Simulation summary

[MS-B86bl] InAl4PAs4 (Imm2): formation energy from the elements = -0.5 eV per atom
[MS-PBEl] SrCa2Ga4 (Immm): formation energy from the elements = -0.5 eV per atom
[r2SCAN+rVV10] PbSn2Te2Se (C2) (remark: doubtful: it includes the strain energy of another functional's geometry): formation energy from the elements = -0.4 eV per atom
[r2SCAN+SOC] Zr-Zn compound Zr3Zn (I4/mmm): formation energy from the elements = -0.1 eV per atom
[MACE-MPA-0 (machine-learned potential)] Hf2SiC (P63/mmc): formation energy from the elements = -0.8 eV per atom
[r²SCAN] Ca2Zn2SiGe (P-6m2): formation energy from the elements = -0.6 eV per atom
[GGA-PBEsol] ZrCuGa5 (P4/mmm): formation energy from the elements = -0.3 eV per atom
[OFR2] LaYSiSe (R3m): formation energy from the elements = -1.4 eV per atom
[LDA+SOC] SrRhGeSi2 (I4mm): formation energy from the elements = -0.7 eV per atom
[SG4] ordered CdSiP0.5Sb1.5 (C2): formation energy from the elements = 0.1 eV per atom
[WC] strontium gold palladium silicide (SrAuPdSi2) (I-4m2): formation energy from the elements = -0.7 eV per atom
[r2SCAN+D3(BJ)] ullmannite-type IrBiSe: formation energy from the elements = -0.3 eV per atom
[r2SCAN+rVV10] TlSrFCl2 (P21/m): formation energy from the elements = -2.5 eV per atom
[LDA] RbAgH2I4 (I222): formation energy from the elements = -0.7 eV per atom
[r²SCAN] eta-Ti3N2 (R-3m): formation energy from the elements = -1.7 eV per atom
[LDA] YNiGe2 (Amm2) (remark: doubtful: it includes the strain energy of another functional's geometry): formation energy from the elements = -0.4 eV per atom
[HSE] Nb2VAu2 (I4/mmm): formation energy from the elements = -0.2 eV per atom
[optB86b-vdW] CdMgSSe (P3m1): formation energy from the elements = -1.0 eV per atom
[GGA-PBEsol] ZnMoO4 (I41/a): formation energy from the elements = -1.8 eV per atom; vs experiment: ZnMoO4 (P-1): formation enthalpy = -1139.7 kJ/mol
[GGA-PBEsol] Sr4PtPd (C2/m): formation energy from the elements = -0.5 eV per atom
[N12] zirconium copper germanide (Zr2CuGe) (P4/mmm): formation energy from the elements = -0.5 eV per atom
[MACE-MPA-0 (machine-learned potential)] W3CrSi2C6 (P3m1): formation energy from the elements = 0.3 eV per atom
[SOGGA] IrAuIn2 (Pmmm): formation energy from the elements = -0.1 eV per atom
[BLYP] sodium lithium vanadium oxide (NaLi2VO4) (I-42m) (remark: doubtful: it includes the strain energy of another functional's geometry): formation energy from the elements = -2.5 eV per atom
[r²SCAN] ordered In0.6Al0.4N (Imm2): formation energy from the elements = -0.7 eV per atom
[N12] HfTi2GeO8 (P2/m): formation energy from the elements = -2.8 eV per atom
[GGA-PBEsol] tungsten boride (W2B) (I4/mcm): formation energy from the elements = -0.3 eV per atom; vs experiment: formation enthalpy = -0.226 eV/atom (tetragonal C16 CuAl2-type, 298 K)
[LAK] MgSnPAs (Cc): formation energy from the elements = -0.4 eV per atom
[HSE] ordered Mg0.2Cd0.6Hg0.2O (P1): formation energy from the elements = -1.2 eV per atom
[PET-OMat-S (machine-learned potential)] molybdenum carbide (Mo4C3) (R3m): formation energy from the elements = 0.0 eV per atom
[PET-MAD-S 1.6 (machine-learned potential)] Pd3PtGeSi3 (P4mm): formation energy from the elements = -0.2 eV per atom
[r²SCAN] W-Mo-Ga compound WMoGa (I4mm): formation energy from the elements = 0.0 eV per atom